DFT results

crystal	symmetry	method	result
rhombohedral AsGaIn3P3	R3m	SevenNet-0 (machine-learned potential)	volume 25.8 Å³ per atom
tetragonal LaNb2Ru3	P4/mmm	r²SCAN	lowest optical phonon at the zone centre (negative if imaginary) 59.08 cm⁻¹